Calculated properties

1. Ca4Pd2Au in R-3m, (10-11) surface, 12.7 Å film: PET-MAD-S 1.6 (machine-learned potential) specific surface energy 0.8 J m-2